Computed values

- amorphous SiO$_{2}$ with a surface OH density of 4.1 nm⁻², reaction O-H* + SiH3Cl → O-SiH3* + HCl (first ligand exchange), simulation cell of area 1.45 nm²: HSE06-D3(BJ)//r²SCAN+rVV10 (remark: not checked against measurements; one patch of a glass that a learned potential made) E$_{ads}$ before reaction (negative = bound) -0.64 eV, energy of reaction ΔE$_{r}$ (reactants and products both separated) -0.13 eV, net energy change from isolated reactants to isolated products at the most favorable site examined -0.25 eV, relative energy of the adsorbed product state before desorption (separated reactants = 0) -0.54 eV, E$_{des}$ of the gas-phase product 0.41 eV
- (2×1) Si(100) with one hydrogen atom chemisorbed on each atom of the surface dimers, etch step H2O2(g) → H2O (near the surface, with no covalent bond to it) + O (on the site's neighbour Si and a further Si), with the surface's Si-Si parted (the first reaction of H2O2 near the Si-Si back bond of (*Si)2(*SiH)SiH; biaxially strained by +2%), in-plane cell area of 1.23 nm²: rev-vdW-DF2//r²SCAN+rVV10 (remark: not checked against measurements) E$_{ads}$ of the reactant (negative if bound) -0.30 eV, ΔE (separated reactants → product) -4.82 eV
- H-covered Ge(111), reaction GeH3SiH3(g) + H* → SiH3* + GeH4(g) (exchange with a surface group; the two bonds swap partners) at a surface Ge atom, 1.25 nm² cell: HSE06-D3(BJ)//r²SCAN+rVV10 (remark: not checked against measurements) reactant adsorption energy (negative if bound) -0.36 eV, E$_{rxn}$ (separated products vs. separated reactants) -0.37 eV, energy change from separated reactants to products still adsorbed on the surface -0.62 eV, desorption energy of the gas-phase product 0.25 eV